DFT results

monoclinic BaBi$_{2}$Ga$_{2}$O$_{7}$ (C2, No. 5)
functional: r²SCAN
density-of-states mass of conduction electrons: 2.1 m₀
conduction band effective density of states N$_{c}$ at room temperature: 7.5e+19 per cm³
energy distance from the lowest conduction band to the next: 1.03 eV
hole effective mass: 4.8 m₀
hole DOS mass m$_{dh}$: 9.0 m₀
VB effective density of states at room temperature: 6.8e+20 per cm³

rhombohedral Ni$_{2}$Fe$_{3}$Nb(PO$_{4}$)$_{6}$ (R3, No. 146)
functional: r2SCAN+U
saturation magnetization: 0.027 T

cubic Co$_{4}$AlS$_{8}$ (F$\bar{4}$3m, No. 216)
functional: r²SCAN
main component V$_{zz}$ of the EFG tensor at Co: -2.35 ×10²¹ V/m²
Co quadrupolar asymmetry parameter η$_{Q}$: 0.00
magnitude of the Co quadrupole coupling constant: 23.8 MHz
highest nuclear quadrupole resonance frequency of cobalt: 5.11 MHz
main component V$_{zz}$ of the EFG tensor at Al: 0.00 ×10²¹ V/m²

monoclinic Cu(BF$_{4}$)$_{2}$ (C2/m, No. 12)
functional: r2SCAN+U+rVV10
number of electrons in occupied 3d states per Cu atom: 9.1
VBM-referenced center of mass of the occupied Cu 3d partial DOS: -2.45 eV
number of electrons in occupied 2p states per B atom: 0.8
VBM-referenced center of mass of the occupied B 2p partial DOS: -4.93 eV
number of electrons in occupied 2p states per F atom: 5.5
VBM-referenced center of mass of the occupied F 2p partial DOS: -2.79 eV

monoclinic C$_{2}$H$_{10}$Cl$_{4}$CuN$_{2}$ (P2$_{1}$/c, No. 14)
functional: HSE
size of the largest magnetic moment inside any copper atomic sphere: 0.65 μB

monoclinic CaNp(PO$_{4}$)$_{2}$ (C2, No. 5)
functional: r2SCAN+U
mean atoms-in-molecules (AIM) charge on Ca: 1.69 e
mean atoms-in-molecules (AIM) charge on Np: 2.72 e
mean atoms-in-molecules (AIM) charge on P: 3.87 e
mean atoms-in-molecules (AIM) charge on O: -1.52 e

Ag3RuCl2F6 (C2/m)
functional: r²SCAN
hole mass along an axis tilted 10° from [101]: 1.3 m₀
hole mass along the b-axis: 2.1 m₀
effective hole mass along a direction tilted 28° from the c axis: 4.7 m₀

Ce3Ru4Ge13 (P42mc)
functional: r²SCAN
total magnetic moment per atom: 0.0 μB/atom

C2H7N (P21/c)
functional: r2SCAN+rVV10
formation energy from the elements: -0.2 eV/atom

monoclinic TlFe$_{2}$Cl$_{8}$ (C2/m, No. 12)
functional: r2SCAN+U+rVV10
calculated direct gap E$_{g}$^dir: 0.64 eV
calculated band gap in the presence of spin-orbit coupling: 0.60 eV

Fe3GaSn2 (P6/mmm)
functional: r²SCAN
modulus of the Fe atomic spin moment with SO coupling: 2.47 μB

Mn(NH3)2I2 (C2/m)
functional: r2SCAN+U+rVV10
maximum integrated spin magnetization within an atomic sphere: 4.20 μB